Calculated properties

Calculations on HfTiGe2O8 (I-4) (1 + 1 superlattice) with MS2 yield a computed energy gap of 3.07 eV.
Calculations on ZrGeO4 (I41/amd) with PBEsol+U yield a computed energy gap of 4.34 eV.
Calculations on LiNaTaNbSe6 (Amm2) (2 + 2 superlattice) with DFT-PBEsol yield a computed energy gap of 0.65 eV.
Calculations on Mg₂LiY (#123) (2/2 superlattice) with DFT-r2SCAN yield a computed energy gap of 0.00 eV.
With r2SCANh, we obtain for Sr₄CuAuBi₂ (#129) (2/2 superlattice) a computed energy gap of 0.73 eV.
With DFT (LDA), we obtain for a two-dimensional crystal of PbSnSe₂ (double layer, interlayer rotation 180°, Pb at the Se top site) a computed energy gap of 0.00 eV.
Calculations on MgRu₂CoC (#123) with DFT-HSE06 yield a computed energy gap of 0.00 eV.
With DFT-PBEsol, we obtain for Mn2Co4SiGe (P4/mmm) (1 + 1 superlattice) a computed energy gap of 0.00 eV.
With AM05, we obtain for SnPbMg₂Se₂Te₂ (#156) (2/2 superlattice) a computed energy gap of 0.98 eV.
With HSE12, we obtain for CoPdSi₂ (#11) (1/1 superlattice) a computed energy gap of 0.00 eV.
When ZrO2 (P42/nmc) is measured, the band gap is 5.8 eV (tetragonal). With DFT-HSE06, we obtain for ZrO2 (P42/nmc) a computed energy gap of 5.74 eV.
Calculations on ordered Al₀.₅In₀.₅Se (#47) (3/3 superlattice) with DFT-PBEsol yield a computed energy gap of 0.00 eV.